First-principles data

Crystal & Symmetry & Case & Theory & Remark & Result \\
\hline
gaseous Ru(Me-amd)(CO) & - & name: carbonyl(N,N'-dimethylacetamidinato)ruthenium & binary-encounter-Bethe (BEB) theory on Hartree-Fock orbitals with an ωB97M-V threshold & not checked against measurements; Hartree-Fock's electronic state may differ from DFT's & electron-impact ionization rate coefficient (Maxwellian electrons, kT = 2 eV) 1.2e-15 m³/s; electron-impact ionization rate coefficient (Maxwellian electrons, kT = 3 eV) 6.6e-15 m³/s; electron-impact ionization rate coefficient (Maxwellian electrons, kT = 5 eV) 3.4e-14 m³/s; electron-impact ionization rate coefficient (Maxwellian electrons, kT = 10 eV) 1.6e-13 m³/s \\
4H-SiC & P63mc & K on C's site, on the 2b site with 4 Si neighbours at a mean 1.88 Å & r²SCAN & - & distance from the K atom to its nearest neighbour, Si (charge +5) 2.55 Å; displacement of the K atom from the lattice site (charge +5) 0.06 Å; distance from the K atom to its nearest neighbour, Si (charge +4) 2.59 Å; displacement of the K atom from the lattice site (charge +4) 0.03 Å; distance from the K atom to its nearest neighbour, Si (charge +2) 2.64 Å; displacement of the K atom from the lattice site (charge +2) 0.05 Å \\